First-principles data

crystal, system, functional, remark, "vacancy-mechanism activation energy referenced to Ta self-diffusion, ΔE_m − E_b with E_b positive for attraction [eV]"
Ge at an Ta site in a-Ni50Ta50, average over sites, DFT (r2SCAN), this method missed its lab check; a learned potential made the glass; only 2 sites gave a value; sites were chosen for an easy hop of the host's atom, 0.25
Ge at an Ta site in a-Ta4N, average over sites, PBEsol on r2SCAN geometries, not checked against measurements; a learned potential made the glass; other atoms move most in some hops; some hops don't start from their lowest state; some hops differ from the host atom's; sites were chosen for an easy hop of the host's atom, -0.13